Computed values

scalar-relativistic r2SCAN gives an isolated pair of neutral Ca and Zr atoms (lowest electronic state found) an energy of the next electron configuration found above the lowest at 0.6 Å separation of 0.56 eV, an energy of the next electron configuration found above the lowest at 0.7 Å separation of 0.87 eV, an energy of the next electron configuration found above the lowest at 0.8 Å separation of 0.11 eV, an energy of the next electron configuration found above the lowest at 1 Å separation of 0.18 eV, an energy of the next electron configuration found above the lowest at 1.1 Å separation of 0.25 eV and an energy of the next electron configuration found above the lowest at 1.2 Å separation of 0.89 eV.
scalar-relativistic r2SCAN gives a neutral Sr atom interacting with a neutral Hf atom in vacuum (lowest-energy electronic solution found) an energy of the next electron configuration found above the lowest at 1.8 Å separation of 0.15 eV, an energy of the next electron configuration found above the lowest at 2 Å separation of 0.31 eV, an energy of the next electron configuration found above the lowest at 2.2 Å separation of 0.26 eV, an energy of the next electron configuration found above the lowest at 2.4 Å separation of 0.29 eV, an energy of the next electron configuration found above the lowest at 2.6 Å separation of 0.13 eV and an energy of the next electron configuration found above the lowest at 2.8 Å separation of 0.11 eV.